A sheet of HfPbSe2Te2 (on the lattice of HfSnSe2Te2) was studied in GGA-PBE, where its mean distance to the nearest neighbour equals 2.762 Å, its height between the outermost atoms equals 3.681 Å and its mean distance from the Pb site to its 6 nearest neighbours equals 3.068 Å.
TiSi₂TaC₄ (space group P3m1, no. 156) (under uniaxial strain of +3% in the [0001] direction, other dimensions fixed) was studied in GGA-PBE, where its mean distance to the nearest neighbour equals 1.979 Å, its shortest distance from Ti to its first shell of neighbours equals 2.033 Å and its longest distance from Ti to its first shell of neighbours equals 2.166 Å.
Within GGA-PBEsol, an isolated sheet of Sc₂SeTe₂ (in-plane uniaxial ε = -2.4%, ⊥ shortest lattice translation) is found to have a mean distance to the nearest neighbour of 2.748 Å, a height between the outermost atoms of 6.710 Å, a shortest distance from Sc to its first shell of neighbours of 2.598 Å, a longest distance from Sc to its first shell of neighbours of 3.000 Å and a transverse strain in the plane of 0.628 %.
Be₃CdS₂Te₂ (space group R3m, no. 160) (lattice parameters set to Be₃ZnS₂Te₂ values) was studied in GGA-PBE, where its mean distance to the nearest neighbour equals 2.272 Å and its mean distance from the Cd site to its 4 nearest neighbours equals 2.465 Å.
Within r²SCAN, LuAu3Al7 (space group R-3c) (+1% uniaxial strain along [11-20], other dimensions held) is found to have a mean distance to the nearest neighbour of 2.634 Å, a shortest distance from Lu to its first shell of neighbours of 3.221 Å and a longest distance from Lu to its first shell of neighbours of 3.374 Å.
ScAl₂N₃ (space group Immm, no. 71) (lattice parameters set to GaAl₂N₃ values) was studied in GGA-PBEsol, where its mean distance to the nearest neighbour equals 2.000 Å and its mean distance from the Sc site to its 6 nearest neighbours equals 2.107 Å.
21R-silicon carbide (space group R3m, no. 160) (ε_biax = +1.5% in the (112̄0) plane, all other strains zero) was studied in LDA, where its mean distance to the nearest neighbour equals 1.892 Å, its shortest distance from Si to its first shell of neighbours equals 1.891 Å and its longest distance from Si to its first shell of neighbours equals 1.912 Å.
Within GGA-PBEsol, InAlPAs (space group Pmm2) (+1.8% shear strain between [100] and [010]) is found to have a mean distance to the nearest neighbour of 2.485 Å, a shortest distance from P to its first shell of neighbours of 2.400 Å and a longest distance from P to its first shell of neighbours of 2.539 Å.
Within GGA-PBEsol, ZnGa2S4 (space group Ama2) (remark: doubtful) is found to have a mean distance to the nearest neighbour of 2.286 Å.
PtSe₂ (platinum diselenide) (space group P3̄m1, no. 164) (lattice parameters set to PtS₂ values) was studied in PBE+D3(BJ), where its mean distance to the nearest neighbour equals 2.466 Å and its mean distance from the Se site to its 3 nearest neighbours equals 2.466 Å.
B2 potassium bromide (lattice parameters set to TlBr values) was studied in GGA-PBE, where its mean distance to the nearest neighbour equals 3.503 Å and its mean distance from the K site to its 8 nearest neighbours equals 3.503 Å.
Within GGA-PBEsol, a sheet of MoCl3 (+3.6% biaxial strain in its plane) is found to have a mean distance to the nearest neighbour of 2.392 Å, a height between the outermost atoms of 3.334 Å, a shortest distance from Mo to its first shell of neighbours of 2.356 Å and a longest distance from Mo to its first shell of neighbours of 2.616 Å.
Within GGA-PBE, InGaAl2N4 (space group P-42m) (+2% uniaxial strain along [100], other dimensions held) is found to have a mean distance to the nearest neighbour of 1.973 Å, a shortest distance from Ga to its first shell of neighbours of 2.007 Å and a longest distance from Ga to its first shell of neighbours of 2.007 Å.
Within GGA-PBE, Li₂GeO₃ (lithium metagermanate) (space group Cmc2₁, no. 36) (ε_biax = +1% in the (010) plane, all other strains zero) is found to have a mean distance to the nearest neighbour of 1.832 Å, a shortest distance from O to its first shell of neighbours of 1.740 Å and a longest distance from O to its first shell of neighbours of 1.981 Å.
Within GGA-PBEsol, CrSi2 (space group P6422) (+2.4% uniaxial strain along [0001], other dimensions held) is found to have a mean distance to the nearest neighbour of 2.496 Å, a shortest distance from Si to its first shell of neighbours of 2.495 Å and a longest distance from Si to its first shell of neighbours of 2.524 Å.
ordered Sn₀.₁₂₅Si₀.₈₇₅ (space group R3, no. 146) (lattice parameters set to GeSi₇ values) was studied in GGA-PBE, where its mean distance to the nearest neighbour equals 2.362 Å and its mean distance from the Sn site to its 4 nearest neighbours equals 2.586 Å.
SnCu (space group P4/mmm, no. 123) (lattice parameters set to AlCu values) was studied in GGA-PBE, where its mean distance to the nearest neighbour equals 2.631 Å and its mean distance from the Sn site to its 12 nearest neighbours equals 2.694 Å.
GdCuSb₂ (space group P4/nmm, no. 129) (ε_biax = -1.5% in the (100) plane, all other strains zero) was studied in GGA-PBE, where its mean distance to the nearest neighbour equals 2.879 Å, its shortest distance from Gd to its first shell of neighbours equals 3.162 Å and its longest distance from Gd to its first shell of neighbours equals 3.276 Å.
Within LDA, FeB-type TiSi (space group Pnma) (-3% uniaxial strain along [100], other dimensions held) is found to have a mean distance to the nearest neighbour of 2.440 Å, a shortest distance from Ti to its first shell of neighbours of 2.511 Å and a longest distance from Ti to its first shell of neighbours of 2.681 Å.
MgNb₂O₅ (space group Cmcm, no. 63) (lattice parameters set to MgTi₂O₅ values) was studied in GGA-PBEsol, where its mean distance to the nearest neighbour equals 1.922 Å and its mean distance from the Nb site to its 6 nearest neighbours equals 2.032 Å.
AsGa₃N₄ (space group P3m1, no. 156) (lattice parameters set to InGa₃N₄ values) was studied in r²SCAN, where its mean distance to the nearest neighbour equals 1.966 Å and its mean distance from the As site to its 4 nearest neighbours equals 2.172 Å.
PbHfO₂S (space group P4/mmm, no. 123) (lattice parameters set to BaHfO₂S values) was studied in GGA-PBEsol, where its mean distance to the nearest neighbour equals 2.364 Å and its mean distance from the Pb site to its 12 nearest neighbours equals 3.180 Å.
Within rVV10, InGa₃N₃Sb (space group P3m1, no. 156) (ε_biax = -2.4% in the (0001) plane, all other strains zero) is found to have a mean distance to the nearest neighbour of 2.089 Å, a shortest distance from In to its first shell of neighbours of 2.259 Å and a longest distance from In to its first shell of neighbours of 2.259 Å.
Ge2SiN4 (space group P21/m) (-2.4% biaxial strain in the (010) plane, other dimensions held) was studied in GGA-PBE, where its mean distance to the nearest neighbour equals 1.769 Å, its shortest distance from Ge to its first shell of neighbours equals 1.824 Å and its longest distance from Ge to its first shell of neighbours equals 1.848 Å.
ordered Ba₀.₅Ca₀.₅TiO₃ (space group P4/mmm, no. 123) (lattice parameters set to SrCaTi₂O₆ values) was studied in LDA, where its mean distance to the nearest neighbour equals 2.058 Å and its mean distance from the Ba site to its 12 nearest neighbours equals 2.764 Å.
Within GGA-PBE, PbMgSe₂ (space group P3m1, no. 156) (lattice parameters set to PbCdSe₂ values) is found to have a mean distance to the nearest neighbour of 2.736 Å and a mean distance from the Mg site to its 4 nearest neighbours of 2.670 Å.
NbCo₂ (space group Fd3̄m, no. 227) (lattice parameters set to NbRu₂ values) was studied in GGA-PBEsol, where its mean distance to the nearest neighbour equals 2.668 Å and its mean distance from the Co site to its 6 nearest neighbours equals 2.523 Å.
Within GGA-PBE, Al₂TeO₆ (space group P4₂/mnm, no. 136) (remark: doubtful) is found to have a mean distance to the nearest neighbour of 1.917 Å.
Within GGA-PBE, MoAl (space group R-3m) (on the lattice of TiAl) is found to have a mean distance to the nearest neighbour of 2.867 Å and a mean distance from the Mo site to its 12 nearest neighbours of 2.875 Å.
SnSi7C8 (space group P3m1) (+4.5% shear strain between [11-20] and [0001]) was studied in GGA-PBE, where its mean distance to the nearest neighbour equals 1.905 Å, its shortest distance from C to its first shell of neighbours equals 1.856 Å and its longest distance from C to its first shell of neighbours equals 2.063 Å.
LiAg2Cd (space group Fm-3m) (on the lattice of ScAg2Cd) was studied in GGA-PBEsol, where its mean distance to the nearest neighbour equals 2.879 Å and its mean distance from the Li site to its 8 nearest neighbours equals 2.879 Å.
An isolated sheet of WS₂ (tungsten disulfide) was studied in GGA-PBE, where its mean distance to the nearest neighbour equals 2.420 Å, its height between the outermost atoms equals 3.145 Å, its lattice constant a equals 3.186 Å and its mean distance from the W site to its 6 nearest neighbours equals 2.420 Å.